| Compound | Symmetry | System | Theory | K<sub>0</sub> [GPa] | measured |
|---|---|---|---|---|---|
| HfWSi<sub>4</sub> | Amm2 | - | MACE-MPA-0 (machine-learned potential) | 141 | - |
| Al2SbBi | P4mm | - | LDA | 32 | - |
| WMoN2 | P3m1 | - | PBE | 279 | - |
| YSc2N3 | P-3m1 | - | PBE | 182 | - |
| HfMoN<sub>2</sub> | P-6m2 | - | PBEsol | 314 | - |
| ZrCo<sub>2</sub>Sn | Fm-3m | on the lattice of TiCo2Sn | MACE-MPA-0 (machine-learned potential) | 259 | - |
| Cd<sub>2</sub>Sn<sub>2</sub>AsP<sub>3</sub> | Pc | - | PET-OMAD-S (machine-learned potential) | 59 | - |
| Tl<sub>2</sub>TiF<sub>6</sub> | P-3m1 | - | PET-MAD-S 1.6 (machine-learned potential) | 35 | - |
| TaNbBi<sub>2</sub> | Imm2 | - | LDA | 133 | - |
| dhcp Pd | - | started as P63/mmc | PET-OMAD-S (machine-learned potential) | 198 | Pd (fcc, Fm-3m): bulk modulus = 189 GPa |
| Al<sub>2</sub>PAs | R3m | - | PBE | 75 | - |
| NbTi<sub>2</sub>C<sub>2</sub>Si | P-6m2 | - | PET-OMat-S (machine-learned potential) | 196 | - |
| MnCdC2O6 | R-3 | - | PET-OMat-S (machine-learned potential) | 92 | - |
| InAlO<sub>3</sub> | R3m | - | LDA | 206 | - |
| Ga4TeSe3 | P3m1 | - | LDA | 31 | - |
| KSrNbTaO<sub>6</sub> | F-43m | - | MACE-MPA-0 (machine-learned potential) | 168 | - |